DFT results

1. otherwise H-covered Ge(110), reaction SiH3Cl(g) → SiH2Cl* + H* (dissociative adsorption) at two bonded surface atoms (bare Ge and bare Ge), 1.36 nm² cell: HSE06-D3(BJ)//r²SCAN+rVV10 with a ωB97M-V cluster correction (remark: r2SCAN+rVV10 missed its lab check on barriers) energy barrier measured from the adsorbed state 0.76 eV, transition-state energy relative to the separated reactants 0.34 eV, reverse activation barrier Ea(rev) 2.12 eV, overall barrier height, largest energy difference between any state and a later, higher one 0.76 eV
2. interstitial O in a non-crystalline In-Ga-Zn mixed oxide (In:Ga:Zn = 5:1:6 by moles of metal), at a site where it rests at charge 0 as a peroxide ion, with O bonded to In at 2.24 Å, In at 2.31 Å, Zn at 2.42 Å, and O bonded to In at 2.20 Å, In at 2.31 Å, In at 2.35 Å, Fermi level at the conduction band minimum, against ½O2: HISS (remark: a learned potential made the glass; not checked against measurements, and a related check on crystals missed; one site in one model) E_f (q = 0) 0.06 eV, E_f (q = -2) -1.77 eV
3. a-SiO2 (4.1 OH/nm²), reaction [C2F3O2]* + Ru(tmm)(CO)3 → [C2F3O2]Ru(tmm)(CO)2* + CO (Ru(tmm)(CO)3 = tricarbonyl(trimethylenemethane)ruthenium) at a full inhibitor layer of CF3COOH (bound by CF3COOH + OH* → C2O2F3* + H2O; 3.4 per nm²), less one molecule per cell,, 1.45 nm² supercell, gas pressure 10 Pa: transition-state theory on r²SCAN+rVV10 (remark: not checked against measurements; an unconfirmed saddle; one patch of a glass that a learned potential made; the slab has a lower form; with estimated vibrations) log10 of the net turnover frequency in s⁻¹ at 150 °C, neglecting competing reactions -16.3, log10 of the net turnover frequency in s⁻¹ at 250 °C, neglecting competing reactions -13.5, log10 of the net turnover frequency in s⁻¹ at 350 °C, neglecting competing reactions -11.6
4. β-Si3N4(0001) with 6.0 NH2 and 6.0 NH per nm², reaction N-SiH2I* + H → N-SiHI* + H2 (hydrogen abstraction by a radical; following N-H* + SiH2I2 → N-SiH2I* + HI; the grafted Si is bonded to one NH of the surface), 1.50 nm² cell: r²SCAN+rVV10 slab HOMO energy vs. vacuum before reaction -4.80 eV, energy of the slab's lowest unoccupied state relative to the vacuum level before reaction -0.94 eV, position of the slab's highest filled level on the vacuum scale following the reaction and release of any volatile product -4.87 eV, E_LUMO − E_vac of the slab after reaction, with any gaseous byproduct removed -2.93 eV
5. unmodified tungsten (110), ordered monolayer of the thiol C11H22S (R-SH → RS* + ½ H2, R = undec-10-enyl): optB88-vdW on rev-vdW-DF2 geometries (remark: not checked against measurements; a small difference, which magnifies errors) reaction energy per additional molecule as coverage goes from 3.54 to 4.04 nm⁻² (negative if favourable) -2.8 eV, reaction energy per additional molecule as coverage goes from 4.04 to 4.72 nm⁻² (negative if favourable) -3.7 eV
6. polar o-Hf0.5Zr0.5O2 with 3.12% of the cations replaced by Ca and 1.56% of the O sites left vacant as compensation, uniform switching through the tetragonal structure, (111) film, ε_biax = 0%, one quasirandom Zr16Hf15CaO63 cell: HSE06 on r²SCAN+rVV10 geometries (remark: not checked against measurements) polarization reversal barrier 47.5 meV per formula unit
7. fragmentation of adsorbed CH3CH(CH3)NCHCNC(CH2)CH3 into CH3CH(CH3)NCHC and CH3C(CH2)N adspecies on Si-terminated NiSi2(111): r²SCAN+rVV10//rev-vdW-DF2 (remark: the same calculation in rev-vdW-DF2 missed its lab check) forward activation barrier from the adsorbed reactant 1.08 eV
8. rutile TiO2 with 1 Mg for Ti and 2 Ta for Ti in 8 formula units, lowest arrangement found, stress-free, space group Imm2, the ideal rutile cell's axes a ≤ b, single domain at 0 K and fixed strain: DFT (LDA) (remark: the same calculation in r2SCAN+rVV10 missed its lab check; functionals disagree on how polar it is; the cell is polar, so this may be a frozen ferroelectric's response; undoped rutile TiO2 comes out much too soft) average static dielectric constant 239, a-axis static dielectric constant 288, static dielectric tensor component εbb 288, static dielectric tensor component εcc 141
9. polar o-phase (Pca21) HfO2 (001) film with 6 layers of metal ions and vacuum on both sides, c polar, 52 Å² 1×2 cell, 2 × (OH⁻ on the P+ surface, H⁺ on the P− surface), 2 Al replacing Hf in the outermost cation layer at P+, 1 oxygen vacancy per cell: r²SCAN on r²SCAN+rVV10 geometries (remark: not checked against measurements; includes a lasting rearrangement of the host) ΔE_sol vs. corundum and monoclinic HfO2 0.253 eV per Al
10. baddeleyite-type HfO2, Y-on-Hf substitution (Y_Hf), charge state -1, free-carrier scattering neglected, directionally averaged: r²SCAN + T-matrix and Boltzmann transport (remark: this method missed its lab check on dopants that give free carriers; the defect's scattering is probably a little low; the host's anharmonic force constants fit less well than usual) kL (300 K, defect conc. 1e17 cm⁻³) 13.0 W m-1 K-1, κL at 300 K with 1 × 10¹⁸ defects/cm³ 13.0 W m-1 K-1, lattice thermal conductivity at 300 K for a defect concentration of 1 × 10¹⁹ cm⁻³ 12.9 W m-1 K-1, lattice thermal conductivity κL (300 K, 1e20 defects/cm³) 12.2 W m-1 K-1, phonon thermal conductivity at 300 K and a defect density of 1 × 10²¹ cm⁻³ 8.89 W m-1 K-1
11. low-density non-crystalline InGaZnO4 (mass density 5.53 g/cm³), Ga atom (bonded to 4 O at 1.85 to 1.92 Å), no defects, quench #2: HSE06 on r²SCAN geometries (remark: such values missed their lab check; a learned potential made the glass) ⁷¹Ga C_Q -15.0 MHz
12. the aqueous reaction HCl + [Ga(OH)3(NH2)]⁻ → NH3 + [GaCl(OH)3]⁻, undissociated molecules at 1 mol/L in pure water, no explicit solvent: ωB97M-V/C-PCM//B3LYP-D4 (remark: checked against only a few measurements) ΔrG(25 °C) -132.0 kJ/mol